Simulation summary

With DFT-LDA, we obtain for W substituting for Nb in rock-salt NbC (Fm-3m) (1 in 16) a density of states within about 0.4 eV of the Fermi level of 0.377 states/eV per atom.